Computed values

Q: What does r2SCAN+rVV10 give for a tin-on-arsenic substitution in Ba2ScAsO6 (space group Fm-3m, #225) (1-in-4 replacement) (remark: doubtful)?
A: The total magnetic moment per cell is 0.327 Bohr magnetons and the maximum atom-resolved spin moment is 0.030 Bohr magnetons.

Q: What does LDA give for a 2D form of AsSeCl (space group P63mc, #186) (layer count 1) (remark: doubtful)?
A: The VBM depth below vacuum is 6.8 eV.

Task: estimate the GGA-PBEsol result for the (001) surface plane of GeO2 (germania) (space group C2/m, #12) (10.6 Å thick film).
Answer: VBM depth below vacuum 8.3 eV

Q: What does HSE12 give for MnN (manganese mononitride) (space group I4/m, #87)?
A: The density of states within about 0.2 eV of the Fermi energy is 0.076 states/eV per atom.

Q: What does OFR2 give for a neutral Sr vacancy (site 2 of 4) in Sr6IrRh (space group Amm2) (24-atom cell)?
A: The density of states within about 0.4 eV of the Fermi energy is 0.615 states/eV per atom.

Q: What does r²SCAN give for Cu substituting for Al (11-fold site) in Ni6ZnAl8 (space group R-3) (1 in 16)?
A: The lattice parameter a is 6.920 angstrom, the lattice constant c is 14.61 angstrom, the average nearest-neighbor distance at the 11-coordinate dopant site is 2.629 angstrom and the change in cell volume per atom is -0.518 %.

Q: What does BLYP give for KMnCl3 (potassium manganese chloride) (space group P4/mbm, #127) (remark: not the ground state)?
A: The average electron effective mass is 1.64 m_e.

Q: What does N12 give for a zirconium-on-niobium substitution (14-fold site) in Nb3N (space group Pnma, #62) (1-in-24 replacement)?
A: The density of states within about 0.4 eV of the Fermi energy is 0.580 states/eV per atom.